First-principles data

When Ni$_{4}$SbZr (space group F$\bar{4}$3m) (+2.4% biaxial strain in the (001) plane, other dimensions held) is calculated with SOGGA, the magnetic moment per atom is 0.16 Bohr magnetons per atom.

We ran HSE on NpBr3 (space group P63/m) (+2.4% biaxial strain in the (0001) plane, other dimensions held) and found that its magnetic moment per atom is 1.00 Bohr magnetons per atom.

When Fe3Ir2PdNi6 (space group Pmm2) is calculated with GAM, the magnetic moment per atom is 1.22 Bohr magnetons per atom.

When AuCo$_{2}$PdPt$_{4}$ (space group P4mm) is calculated with HSE12, the magnetic moment per atom is 0.71 Bohr magnetons per atom.

We ran mBJ on Ni$_{2}$O$_{4}$Si spinel (-0.5% uniaxial strain along [111]) and found that its magnetic moment per atom is 0.57 Bohr magnetons per atom.

When Fe$_{4}$NiPt (space group P6/mmm) (+2% biaxial strain in the (0001) plane) is calculated with DFT-LDA, the magnetic moment per atom is 1.48 Bohr magnetons per atom.

We ran AM05 on Al$_{2}$Fe$_{5}$Si (space group Fmmm) and found that its magnetic moment per atom is 0.00 Bohr magnetons per atom.

When Br$_{6}$CsKU (space group F$\bar{4}$3m) is calculated with LDA+U, the magnetic moment per atom is 0.22 Bohr magnetons per atom.

When an isolated sheet of Cl$_{3}$Ti (+4% uniaxial strain along a shortest lattice vector) is calculated with GGA-PBEsol, the magnetic moment per atom is 0.25 Bohr magnetons per atom.

When monoclinic Gd2O3 (space group C2/m) is calculated with GGA-PBEsol, the magnetic moment per atom is 2.80 Bohr magnetons per atom.

When CrAu3 (space group Pm-3m) (-1% biaxial strain in the (001) plane) is calculated with HSE, the magnetic moment per atom is 1.19 Bohr magnetons per atom.

When CsMnSb (space group P4/nmm) is calculated with DD-r2SCANH, the magnetic moment per atom is 0.00 Bohr magnetons per atom.